## dimerized Si(100) (2×1) with a monolayer of H, one on each dimer atom, surface Si atom (bonded to H and Si, and to 2 O of the adsorbate; 1.2 Å above the adsorbate-free surface's top heavy atom) beside reacted RuO4 (split into O2Ru (on Si) and 2 × O (on Si)), areal coverage of 0.85 per square nanometer
r2SCAN ΔSCF on r2SCAN+rVV10 geometries results
remark: its lab check passed, but had no case like this; other products may be lower
Si 2p3/2 XPS binding energy referred to the vacuum level of the surface before adsorption and calibrated to a single measured peak: 105.66 eV
Si 2p3/2 core-level shift with respect to the substrate line: 1.81 eV
Si 2p3/2 initial-state shift vs. the substrate line: 0.78 eV
final-state relaxation term in BE(Si 2p3/2) − BE(substrate Si 2p3/2): 1.03 eV

## α-cristobalite SiO$_{2}$ (101) with silanol number α$_{OH}$ = 4.9 nm⁻² (single silanols), Si atom (in Cl4Si2; bonded to Cl and Si, and to O of the surface) of the adsorbed product of the step O-Si(SiCl3)Cl2* + H → O-Si(SiCl3)Cl* + HCl (earlier: Si2Cl6 binds at O-H and loses Cl as HCl; SiCl3 = trichlorosilyl), areal coverage of 0.61 per square nanometer
PBEsol ΔSCF on r2SCAN+rVV10 geometries results
remark: its lab check passed, but had no case like this; the product may have lower forms
Si 2p3/2 XPS binding energy referred to the vacuum level of the surface before adsorption and calibrated to a single measured peak: 107.63 eV
Si 2p3/2 core-level shift with respect to the substrate line: -0.77 eV

## bare Pnma-NiSi(010) (shortest cell edge along b), surface Si atom (bonded to 4 Ni and Si, and to Si of the adsorbate; 0.1 Å above the adsorbate-free surface's top heavy atom) beside reacted SiBr4 (split into Br3Si (on Ni and Si) and Br (on Si)), areal coverage of 0.89 per square nanometer
PBEsol ΔSCF on r2SCAN+rVV10 geometries results
remark: its lab check passed, but had no case like this; the thin slab distorts; the surface is metastable, as it has a lower form; other products may be lower
E$_{B}$(Si 2p3/2) (E$_{F}$ = 0, calibrated to one experimental line): 99.49 eV
Si 2p3/2 core-level shift with respect to the substrate line: -0.27 eV

## pristine CoSi$_{2}$(111) terminated by a complete Si–Co–Si triple layer, surface Si atom (bonded to 3 Co and 2 Si, and to Sn of the adsorbate; 0.1 Å below the adsorbate-free surface's top heavy atom) beside reacted Sn(NMe2)4 (split into C6H18N3Sn (on Co and Si) and C2H6N (on Si)), areal coverage of 0.91 per square nanometer
r2SCAN ΔSCF on r2SCAN+rVV10 geometries results
remark: its lab check passed, but had no case like this; other products may be lower
E$_{B}$(Si 2p3/2) (E$_{F}$ = 0, calibrated to one experimental line): 98.86 eV
Si 2p3/2 core-level shift with respect to the substrate line: -0.53 eV
Si 2p3/2 initial-state shift vs. the substrate line: -0.34 eV
final-state relaxation term in BE(Si 2p3/2) − BE(substrate Si 2p3/2): -0.19 eV